Computed values

| Crystal | Space group | Functional | vib. free energy (50 K) [meV per atom] | vib. free energy (100 K) [meV per atom] | vib. free energy (200 K) [meV per atom] | vib. free energy (298 K) [meV per atom] | vib. free energy (600 K) [meV per atom] | vib. free energy (1000 K) [meV per atom] |
|---|---|---|---|---|---|---|---|---|
| CrB-type HfAl | Cmcm | r²SCAN | 37 | 33 | 16 | -11 | -136 | -361 |
| K2FeF5 | C2/m | r2SCAN+U | 43 | 40 | 24 | -1 | -118 | -332 |
| FeSc2SnO6 | P1 | r2SCAN+U | 66 | 65 | 57 | 42 | -40 | -205 |
| Zr3Cu4Ge2 (zirconium copper germanide) | P-62m | r²SCAN | 31 | 28 | 11 | -17 | -147 | -378 |
| Ti(AsO4)F | C2/c | r²SCAN | 74 | 73 | 64 | 49 | -33 | -196 |
| Rb2Co(H2P2O7)2·2H2O | P-1 | r2SCAN+U | 143 | 141 | 132 | 118 | 47 | -91 |
| olivine-type NaTbGeO4 | - | r²SCAN | 64 | 62 | 51 | 33 | -60 | -238 |
| Gd3BiO3 (gadolinium bismuth oxide) | C2/m | r²SCAN | 40 | 36 | 17 | -11 | -138 | -365 |
| Sc4BiS2 (scandium bismuth sulfide) | Cmcm | r²SCAN | 37 | 34 | 18 | -9 | -132 | -354 |
| BiCuZrS4 (bismuth copper zirconium sulfide) | Imma | r²SCAN | 33 | 29 | 9 | -20 | -154 | -390 |
| nickel metasilicate | C2/c | r2SCAN+U | 88 | 87 | 80 | 68 | -3 | -150 |
| Hg3HfSe2Cl6 | P21/c | r2SCAN+rVV10 | 23 | 16 | -12 | -50 | -212 | -487 |
| TbMgNi | Cmcm | r²SCAN | 25 | 20 | -3 | -38 | -186 | -444 |
| TaW7 intermetallic | P4/mmm | r²SCAN | 30 | 27 | 10 | -18 | -148 | -380 |
| Ba2CuO2Br | R-3m | r2SCAN+rVV10 | 36 | 30 | 8 | -24 | -164 | -408 |
| SmSnF7 | P21/c | r²SCAN | 50 | 47 | 34 | 12 | -96 | -297 |
| MgZrPd2Bi2 intermetallic | I-42d | r²SCAN | 24 | 19 | -5 | -39 | -190 | -450 |
| CsNaSe (cesium sodium selenide) | P4/nmm | r2SCAN+rVV10 | 18 | 10 | -20 | -61 | -234 | -522 |
| magnesium hydroxide fluoride | Pnma | r²SCAN | 128 | 127 | 122 | 110 | 43 | -96 |
| YAgTeS | R-3m | r2SCAN+rVV10 | 24 | 18 | -8 | -45 | -202 | -470 |
| thorium tritelluride | P21/m | r2SCAN+rVV10 | 16 | 8 | -24 | -67 | -245 | -541 |
| lithium sulfocyanate | Pnma | r2SCAN+rVV10 | 84 | 82 | 71 | 52 | -41 | -218 |
| YSbSe3 | P21/m | r2SCAN+rVV10 | 23 | 17 | -8 | -44 | -199 | -464 |
| Mg2ZnO3 (magnesium zinc oxide) | P-3m1 | r²SCAN | 66 | 66 | 59 | 46 | -32 | -191 |